amorphous InGaZnO4, O atom (bonded to 1 In and 3 Zn; 3.01 Å from the defect) at an O vacancy holding two H (charge +2; as one H on metal and a hydroxyl; the missing O was bonded to 3 In and 1 Ga; nearest metals In at 2.1 Å, In at 2.2 Å, Ga at 2.3 Å, In at 2.4 Å and Ga at 3.4 Å) by r2SCAN (remark: such values missed their lab check; a learned potential made the glass) -> ¹⁷O quadrupole coupling constant (C_Q) 1.05 MHz, EFG asymmetry parameter η 0.20